Computed values

r²SCAN (VASP) run on cubic boron phosphide in F-43m, Y_B at the (111) CTB, rotational twin, charge state 0 (remark: not checked against measurements; a lower structure may be missing) finished: E_seg at the site nearest the fault plane, negative for binding = 0.068 eV, segregation energy at the lowest-energy site near the fault (negative = bound) = -0.318 eV, change in the fault energy per 1% of sites (of the B sites, estimated for a dilute random solution) = 5.0 mJ/m²
RPBE on r²SCAN geometries run on cubic AlIr in Pm-3m, molybdenum on an aluminum site at an antiphase domain boundary lying on (110), fault vector 1/2[1-11], slid laterally off the ideal configuration (remark: not checked against measurements; the guest's magnetic state differs between sites) finished: E_seg at the site nearest the fault plane, negative for binding = -1.147 eV